{"formula": "methylated amorphous SiO2 as a model for SiOCH, with 2.8 Si–CH3 nm⁻² and 1.4 OH nm⁻²", "case": "reaction O-H* + MoO2Br2 → O-MoO2Br* + HBr, 1.45 nm² cell, gas at 10 Pa", "xc": "transition-state theory on HSE06-D3(BJ)//r2SCAN+rVV10", "remark": "r2SCAN+rVV10 missed its lab check on sticking probabilities; one patch of a glass that a learned potential made; the slab may have a lower form", "log10 of the net rate per site in s⁻¹, ignoring competing reactions (150 °C)": -1.2, "log10 of the net rate per site in s⁻¹, ignoring competing reactions (250 °C)": -1.2, "log10 of the net rate per site in s⁻¹, ignoring competing reactions (350 °C)": -1.2, "log10 of the net rate per site in s⁻¹, ignoring competing reactions (450 °C)": -1.2}